Simulation summary

1. GaN, silicon substituting for gallium, q = +1, C3v: PBEsol at r2SCAN's lattice average distance between the defect Si atom and 4 neighboring N atoms 1.790 Å